First-principles data

step in which adsorbed NH$_3$ and adsorbed F react to give adsorbed NH$_2$ and adsorbed HF on Mo(111); rev-vdW-DF2 (remark: not checked against measurements); energy of reaction with all species adsorbed separately 0.83 eV
reaction Hdmpd* → dmpd* + H* on Ru(10-15), Hdmpd: 2,4-dimethyl-1,3-pentadiene, dmpd: 2,4-dimethylpentadienyl; rev-vdW-DF2 (remark: not checked against measurements); energy of reaction with all species adsorbed separately -0.65 eV